CCSD(T)//ωB97X-D3(BJ) predicts that the reaction BOF₂(g) + e⁻ → BOF(g) + F⁻(g) (remark: not checked against measurements) has a thermochemical threshold at 0 K of -0.25 eV. GGA-PBEsol gives Gd-doped wurtzite Ga₀.₇₅Sc₀.₂₅N with Gd on 8.33% of cation sites (stress-free, one quasi-random Ga32Sc12Gd4N48 cell, uniform polarization reversal through the layered hexagonal structure) (remark: the same calculation in r2SCAN+rVV10 missed its lab check; real films switch at far lower fields) a homogeneous-switching coercive field from the path's steepest slope, forward of 20.1 MV/cm and a backward-switching intrinsic E_c, from the steepest gradient of the energy–polarization path of 19.7 MV/cm. r2SCAN+rVV10 predicts that a free-standing (-111) film of 5 cation layers cut from monoclinic (P21/c) ZrO2 (with 1 × (O added as a peroxide) on each face per 44 Å² cell) (remark: not checked against measurements) has an ECN of cation layer 1 from each surface, averaged over the two sides of 6.2, an ECN of cation layer 2 from each surface, averaged over the two sides of 6.8 and an ECN of cation layer 3 from each surface, averaged over the two sides of 6.7. transition-state theory on rev-vdW-DF2//r2SCAN+rVV10 (no better than guessing on published processes) gives the initial uptake of bis(ethylcyclopentadienyl)ruthenium after the inhibitor acetylacetone (enol) (100 Pa; a layer with a one-molecule gap in each cell wherever it stays) on bare Ru(0001) vs. methylated amorphous SiO₂ standing in for SiOCH, σ(Si-CH₃) = 2.8 nm⁻², σ(OH) = 1.4 nm⁻² (precursor at 10 Pa) (remark: this method missed its lab check on sticking probabilities; first steps on ideal surfaces, not a film's selectivity; one patch of a glass that a learned potential made; the limits are for a further step that takes 1 s or no time; the slab may have a lower form; this approach missed its lab check on selectivity; uptake on Ru(0001) may be too high; uptake on SiOCH may be too high) a lower bound on log10(r_uptake on Ru(0001) / r_uptake on SiOCH) at 150 °C of 17.8 and an upper estimate of log10 of the uptake rate on Ru(0001) relative to SiOCH at 150 °C of 20.7.